{"compound": "GaBO3", "space_group": "P21", "system": "temperature: 300", "method": "Boltzmann equation in PET-MAD, on a structure that the potential relaxed and DFT didn't", "MLIP-BTE ⟨κ_lat⟩ at 300 K [W m-1 K-1]": 10.31, "maximum directional lattice thermal conductivity κ_lat at T = 300 K (BTE with MLIP force constants) [W m-1 K-1]": 11.41, "smallest eigenvalue of κ_lat (ML potential, phonon BTE, T = 300 K) [W m-1 K-1]": 8.48, "κL anisotropy (max/min) at 300 K from the phonon BTE with an ML potential": 1.35, "isotropic average of κl at 300 K in the absence of isotopic disorder (MLFF-based Boltzmann transport calculation) [W m-1 K-1]": 10.39, "average fractional linewidth Γ/ω at T = 300 K from the phonon BTE with an ML potential [%]": 1.58}
{"compound": "Ru4Co2V2Ta3TiCaSb7", "space_group": "R3m, no. 160", "method": "PBEsol", "total magnetic moment per atom [μB/atom]": 0.00}